Computed values

- Sc-doped antipolar orthorhombic Pbca ZrO<sub>2</sub> with 6.25% Sc on the cation sites and 1.56% charge-compensating O vacancies on the O sites, in-plane lattice fixed to the polar phase's (001) plane at -3% biaxial strain, most stable orientation of this phase, one Zr<sub>30</sub>Sc<sub>2</sub>O<sub>63</sub> special quasirandom structure: HSE06 on r²SCAN+rVV10 geometries (remark: not checked against measurements) highest filled level relative to the polar Pca21 film's (aligned at the anions) -0.24 eV, lowest empty level relative to the polar Pca21 film's (aligned at the anions) -0.12 eV
- Au-In-Ga compound Au<sub>2</sub>InGa<sub>2</sub> [P6<sub>3</sub>/mmc]: r²SCAN + spin-orbit coupling (remark: not checked against measurements) ballistic conductance per area (across the (0001) plane) 0.429 ×10¹⁵ S/m², ballistic conductance per area (across the (10-10) plane) 0.655 ×10¹⁵ S/m², ballistic conductance per area (across the (11-20) plane) 0.668 ×10¹⁵ S/m², ballistic conductance per area (across the (10-11) plane) 0.642 ×10¹⁵ S/m², ballistic conductance per area (mean over all planes) 0.583 ×10¹⁵ S/m²
- a-InGaZnO<sub>4</sub> cooled at a rate of 270 × 10¹² K/s, O atom (bonded to 1 In, 1 Ga and 1 Zn; 3.06 Å from the defect) at an O vacancy (charge +2; the missing O was bonded to 1 In and 2 Zn; nearest metals Zn at 2.6 Å, Zn at 2.7 Å, In at 3.1 Å, Zn at 3.5 Å and Ga at 3.6 Å): HSE06 on r²SCAN geometries (remark: such values missed their lab check; a learned potential made the glass; includes a lasting rearrangement of the glass) quadrupole coupling C_Q of ¹⁷O 6.21 MHz
- wz-Al<sub>0.83</sub>Sc<sub>0.17</sub>N containing compensating V<sub>cation</sub> (2.08% of cation sites) and V_N (2.08% of N sites), fully relaxed Al<sub>39</sub>Sc<sub>8</sub>N<sub>47</sub> supercell, one special quasi-random structure: PBEsol (remark: the same calculation in r2SCAN+rVV10 missed its lab check) optical permittivity perpendicular to c 5.12, optical permittivity along c 5.37
- CC(C)NH<sub>2</sub> adsorbed on the Co (0001) facet: RPBE//rev-vdW-DF2 (remark: the same calculation in rev-vdW-DF2 missed its lab check) formation energy (against CH4(g), NH3(g) and H2(g)) 5.70 eV
- gaseous MoO2F2, name: difluorodioxomolybdenum: ωB97X-D3(BJ) Hirshfeld charge on the Mo atom 1.10 e, Hirshfeld charge on each O atom -0.32 e, Hirshfeld charge on each F atom -0.23 e
- amorphous phase of In-Ga-Zn-O with 1:3:6 cation stoichiometry, O atom (neighbours Ga at 1.92 Å (which has 4 O), Zn at 1.99 Å (4 O), Zn at 2.01 Å (4 O), Zn at 2.07 Å (4 O); 2.55 Å from the defect) at an O vacancy (charge +2; the missing O was bonded to 4 Zn; nearest metals Zn at 2.2 Å, Zn at 2.3 Å, Zn at 2.5 Å, Zn at 2.6 Å and Zn at 2.7 Å), spectral broadening 1 eV, measured ZnO peak used as the energy calibration standard: LAK with a full core hole on r²SCAN geometries (remark: not checked against measurements; a learned potential made the glass) peak cross-section of the O K-edge absorption (1st of 3 peaks) 1.18 Mb, peak cross-section of the O K-edge absorption (2nd of 3 peaks) 0.75 Mb, peak cross-section of the O K-edge absorption (3rd of 3 peaks) 0.46 Mb
- amorphous Si3N4 with 4.3 NH2 and 4.3 NH per nm², etch step (*N)3Si(NH2) + H2O(g) → (*N)2Si(NH2)(OH) + *NH (H2O breaking the Si-N back bond), at the Si that starts bonded to N at 1.72, N at 1.75, N at 1.77 and N at 1.77 Å, whose 1.77 Å bond breaks, 1.16 nm² cell: r²SCAN+rVV10 (remark: not checked against measurements; one patch of a glass that a learned potential made; one site of one small amorphous model; the surface is metastable, as it has a lower form) adsorption energy before reaction (negative if bound) -0.72 eV, reaction energy (from the separated reactants to the product, at the best site found) -0.78 eV
- xenon–barium neutral-atom pair in isolation, lowest potential curve found, separated-atom asymptote set to zero: scalar-relativistic CCSD(T) (remark: not checked against measurements) interaction energy (4 Å apart) 0.095 eV, interaction energy (4.4 Å apart) 0.037 eV
- adatom of calcium on the R-3m CaSi<sub>2</sub>(11-20) surface with a top layer of both calcium and silicon, terminating atoms displaced, lowest energy found at the periodicity of the truncated bulk: RPBE (remark: not checked against measurements; its lowest form is Si vacancy plus Si adatom plus Ca adatom; may include the magnetism of the slab's underside; uses lower magnetic states in which it wasn't relaxed; this form of the face wouldn't be stable in equilibrium) effective formation energy (against the bulk, stoichiometric crystal at 300 °C) 0.50 eV
- cluster of 2 Mo atoms on the 2×1-reconstructed Si(100) surface with one H adsorbed on each dimer atom, lowest-energy structure found, surface reactions included: r²SCAN+rVV10 (remark: this method missed its lab check; an atom lies within the surface; it reacts with the surface, and a lower structure may well be missing) binding energy per atom against isolated adatoms (positive if bound) 0.47 eV
- AlN(10-10), with one NH2 on each top Al and one H on each top N, C atom (in C2H5Al; bonded to 2 H, C and Al) of the adsorbed product of the step N-H* + N-AlEt2* → (N)2AlEt* + C2H6 (earlier: AlEt3 monomer binds at N-H and loses Et as C2H6), coverage 1.08 per nm²: r²SCAN ΔSCF on r²SCAN+rVV10 geometries (remark: its lab check passed, but had no case like this; the product may have lower forms) core-level C 1s binding energy (from the vacuum level of the adsorbate-free surface, calibrated to one measured line) 287.94 eV
- water attack on the SiN_x model cluster Si(NH<sub>2</sub>)<sub>2</sub>F-NHSiH<sub>3</sub> in the aqueous phase with rupture of the Si–N bond, microsolvated by 3 additional waters, in pure water, associative channel: DLPNO-CCSD(T)/CBS//B3LYP-D4 plus ωB97M-V/SMD solvation (remark: this method missed its lab check; the change with temperature is unreliable; ωB97M-V's Si-N barriers are far below those from measured etch rates) log10 of the Eyring rate per bond in s⁻¹ (80 °C, in pure water) 0.1, log10 of the Eyring rate per bond in s⁻¹ (160 °C, in pure water) 0.4
- amorphous phase of In-Ga-Zn-O with 1:2:1 cation stoichiometry, Zn atom (neighbours O at 1.91, 1.92 and 2.09 Å; nearest metal Zn at 2.92 Å; 1.76 Å from the defect) at an O vacancy (charge +1; the missing O was bonded to 1 Ga and 3 Zn; nearest metals Zn at 1.8 Å, Zn at 1.8 Å, Zn at 2.1 Å, Ga at 2.7 Å and In at 3.5 Å): HSE06 on r²SCAN geometries (remark: a learned potential made the glass; it may ionize in a larger cell; this form is never the stable one in HSE06) net s spin on the atom (in its PAW sphere) 0.050 electrons, net p spin on the atom (in its PAW sphere) 0.044 electrons, net d spin on the atom (in its PAW sphere) 0.004 electrons
- OH-terminated amorphous HfO<sub>2</sub> (6.7 OH nm⁻²), C atom (bonded to 3 H and Al; 0.3 Å below the adsorbate-free surface's top heavy atom) of intact adsorbed AlMe2(OiPr), areal coverage of 0.84 per square nanometer: r²SCAN ΔSCF on r²SCAN+rVV10 geometries (remark: not checked against measurements; one small patch, and a learned potential made the glass) core-level C 1s binding-energy shift (relative to C bonded to 3 H and Al in gaseous AlMe2(OiPr)) -2.35 eV, initial-state part of the C 1s shift (relative to C bonded to 3 H and Al in gaseous AlMe2(OiPr)) -1.15 eV, final-state (screening) part of the C 1s shift (relative to C bonded to 3 H and Al in gaseous AlMe2(OiPr)) -1.20 eV
- an interstitial N2 molecule in amorphous In-Ga-Zn oxide (In:Ga:Zn = 2:3:1), at a site beside a void where it rests at charge 0 as an N2 molecule, with N bonded to no metal, and N bonded to no metal, Fermi level at the conduction band minimum, against N2 gas: HSE06 (remark: a learned potential made the glass; not checked against measurements; without dispersion; one site in one model; includes a lasting rearrangement of the glass) formation energy (charge 0) 1.39 eV
- Ge (germanium), point defect B<sub>i</sub>: HSE06 (remark: a lower state may be missing; a further charge may be stable; this method missed its lab check) lowest stable charge -1 e
- superlattice of alternating rutile TiO<sub>2</sub> and HfO<sub>2</sub> layers in the (001) orientation, 1 and 3 cation planes in turn, stress-free, space group Cmmm: r²SCAN+rVV10 (remark: not checked against measurements) mean bond length of Hf 2.077 Å, shortest bond of Hf 2.055 Å, effective coordination number of Hf 6, largest displacement of Hf from its ideal site 0.03 Å, mean bond length of Ti 1.980 Å, shortest bond of Ti 1.978 Å
- molybdenum on Si sites in the tetragonal MoSi<sub>2</sub>(110) / Ta-terminated WC-type TaN(0001) coincidence interface, TaN strained 2.8% and 2.5% to fit a 4:9 surface-cell match at 0.1°, antisite density one per 0.71 nm²: PBEsol (remark: the same calculation in r2SCAN missed its lab check; an idealized interface, with no sites tried inside the TaN; the conductor would break within itself first) Rice-Wang change in the work of separation per antisite atom (negative if embrittling) (antisite atom on the MoSi2 fracture surface) -0.11 eV
- In-doped wurtzite GaN with In on 16.7% of cation sites, fully relaxed Ga<sub>40</sub>In<sub>8</sub>N<sub>48</sub> supercell, one special quasi-random structure: HSE06 on r²SCAN+rVV10 geometries (remark: this method missed its lab check) calculated band gap (counting any defect levels) 2.63 eV
- a stack of MoS2, WS2 and WS2 (bottom to top) in AbA CaC BcB stacking, sites lettered from the bottom, anions in capitals, strained to a common lattice: rev-vdW-DF2 (remark: not checked against measurements) calculated band gap 1.11 eV
- clean RuAl(110), F atom (bonded to W) of intact adsorbed WF6, areal coverage of 1.00 per square nanometer: RPBE ΔSCF on r²SCAN+rVV10 geometries (remark: its lab check passed, but had no case like this; partly dissociated, with a bond stretched by over 18%; at best metastable, as a reacted form is lower) core-level F 1s binding energy (from the Fermi level, calibrated to one measured line) 683.66 eV
- TiO<sub>2</sub> in the anatase structure with Ti-site substitution of 3 Si per 8 f.u., single SQS, zero stress, space group P2, ideal anatase axes with a ≤ b, single domain at 0 K and constant strain: r²SCAN+rVV10 with PBEsol's Born charges and ε∞ (remark: this method missed its lab check) mean static permittivity 24.8, static permittivity along a 26.6, static permittivity along b 26.6, static permittivity along c 21.2
- quartz (silica) [P3<sub>2</sub>21], C<sub>Si</sub>–Cu<sub>i</sub> center, charge +2, spin 1/2, about C1 symmetry, nucleus: O with 1 Si at 1.61 Å and 1 Cu at 1.80 Å, 1.8 Å from the atom with the most spin: r²SCAN on HSE06 geometries net spin on the atom (in its Voronoi cell) 0.156 electrons